Computed values

Q: What does PBEsol on HSE06 geometries give for an yttrium atom occupying a zirconium lattice site paired with a nitrogen atom occupying an oxygen lattice site in monoclinic ZrO2 in P2_1/c (charge -1, spin 1/2, on the O site with 4 Zr at a mean 2.21 Å, about C1 symmetry, nucleus: Zr with 6 O at 2.07 to 2.25 Å and 1 N at 2.25 Å, 2.25 Å from the atom with the most spin) (remark: this charge is never the stable one; the isotropic part is numerically unsure by about 3 MHz; the isotropic part lacks core polarization)?
A: The isotropic hyperfine parameter a for zirconium-91 is 8.79 MHz.

Q: What does r²SCAN+rVV10 give for the reaction N-H* + N-B(NH2)2* → (N)2B(NH2)* + NH3 (condensation; following N-H* + BCl3 → N-BCl2* + HCl and then N-BCl2* + NH3 → N-BCl(NH2)* + HCl and then N-BCl(NH2)* + NH3 → N-B(NH2)2* + HCl; the grafted B is bonded to one NH of the surface) on β-Si3N4(0001) slab with 6.0 NH2 and 6.0 NH surface sites per nm² (1.50 nm² cell)?
A: The ZPE change from reactants to separated products is -0.08 eV.

Q: What does HSE06 on r²SCAN geometries give for an O atom (bonded to 1 Ga and 3 Zn at 1.88 to 2.09 Å) in amorphous indium gallium zinc oxide with an atomic ratio of In:Ga:Zn = 1:3:6 (defect-free, quenched sample 5) (remark: such values missed their lab check; a learned potential made the glass)?
A: The ¹⁷O NMR quadrupolar coupling parameter C_Q is 2.95 MHz.

Task: estimate the PBEsol result for grain boundary diffusion of Al along the Σ7 (321)[-111] symmetric tilt boundary in fcc Cu (remark: the same calculation in r2SCAN missed its lab check).
Answer: E_segr vs the solute in its ground-state site in bulk Cu (<0 = bound) -0.18 eV

Task: estimate the LC-ωPBE-D3(BJ)/SMD//B3LYP-D4 result for the aqueous cleavage of the Si-Si bond of Si(OH)3-SiH2PH2 (a cluster model of phosphorus-doped silicon) by F⁻ (3 further explicit waters, etchant at 1 mol/L, associative path) (remark: this method missed its lab check).
Answer: Gibbs free energy of activation ΔG‡ at 25 °C for the greatest climb from the reactants or any previously reached minimum 67.5 kJ mol⁻¹ and log10 of the per-bond transition state theory rate in s⁻¹ at 25 °C in 1 M etchant 1.0

Task: estimate the RPBE//rev-vdW-DF2 result for the surface reaction CH3N(CH3)CH2CH(a) → N(CH3)2(a) + CH2CH(a) on NiSi(010) terminated by both Ni and Si atoms (cell with b < a < c) (remark: not checked against measurements).
Answer: reaction energy for separately adsorbed reactants and products -0.25 eV

Q: What does r²SCAN ΔSCF on HSE06+D3(BJ) geometries give for an S atom (bonded to 3 Mo at 2.36 to 2.37 Å; 3.2 Å from the defect's centre; 1.4 Å into the monolayer MoS2 from the other interface) at an S vacancy (charge -2; spin moment 2 μB; 1.6 Å into the monolayer MoS2 from the interface) in a stack of monolayer MoS2 capped with amorphous Al2O3 (remark: atoms' shifts narrowly missed their lab check; one small model of the interface; the mean of any spin-split line)?
A: The EB(S 2p, with defect) − EB(S 2p, same atom without defect) is -1.06 eV.

Task: estimate the PBE0-D3(BJ)//ωB97X-D3(BJ) result for gaseous Pt(MeCp)HMe2 (name: hydridodimethyl(methylcyclopentadienyl)platinum) (remark: not checked against measurements).
Answer: VIE 7.92 eV, IP_ad (cation rearranges during geometry optimization) 6.99 eV, adiabatic electron affinity including structural rearrangement of the anion 0.19 eV and anion VDE (rearranged anion structure) 2.02 eV